| compound | space group | theory | result |
|---|---|---|---|
| CaPdGe3 | P2/m | r²SCAN | imaginary part of the interband dielectric function at 3 eV 15; imaginary part of the interband dielectric function at 5 eV 7.7 |
| BaYB12 | Fm-3m | r²SCAN | EFG Vzz (Ba) 0.00 ×10²¹ V/m²; EFG Vzz (Y) 0.00 ×10²¹ V/m²; EFG Vzz (B) -1.08 ×10²¹ V/m²; η of the EFG at B 0.18; modulus of the boron nuclear quadrupole coupling e²Qq/h 1.06 MHz; max. NQR freq. (B) 0.533 MHz |
| TlCu2OsCl8 | P-1 | r2SCAN+rVV10 | dNN(Cu–Cl) 2.24 Å; dNN(Os–Cl) 2.29 Å; dNN(Tl–Cl) 3.13 Å |
| Sm2SnS5 | Pbam | r2SCAN shifted to the HSE06 gap | refractive index at 589 nm for light polarized along a 3.29; refractive index at 589 nm for light polarized along b 3.22; nc(589 nm) 3.10 |
| Hf4Ru2In5 | P2/m | r²SCAN | cell volume per atom 20.9 Å3/atom |
| RaBiPtO6 | P312 | r²SCAN | number of electrons in occupied 6s states per Bi atom 1.1; mean energy of the filled bismuth 6s states measured from the valence band edge -9.07 eV; number of electrons in occupied 6p states per Bi atom 1.1; mean energy of the filled bismuth 6p states measured from the valence band edge -4.36 eV; number of electrons in occupied 5d states per Pt atom 7.3; mean energy of the filled platinum 5d states measured from the valence band edge -4.51 eV |
| TiMoB | Cmcm | r²SCAN | volume-normalized absorption cross section of a small nanosphere in water (400–700 nm) 11 μm²/μm³; volume-normalized absorption cross section of a small nanosphere in water (700–1350 nm) 4.1 μm²/μm³ |
| MgHfB4 | P6/mmm | r²SCAN | imaginary part of the interband dielectric function at 0.5 eV 9.3; imaginary part of the interband dielectric function at 0.75 eV 7.9; imaginary part of the interband dielectric function at 1 eV 8.4; imaginary part of the interband dielectric function at 1.25 eV 10; imaginary part of the interband dielectric function at 1.5 eV 12; imaginary part of the interband dielectric function at 2 eV 10 |